Calculated properties

We ran ωB97M-V//ωB97X-D3(BJ) on the gas-phase insertion pathway from BCl₃ + SiF₂ to BCl₂SiClF₂ and found that its Gibbs energy of reaction at 400 °C and 1 bar is -22.3 kJ/mol.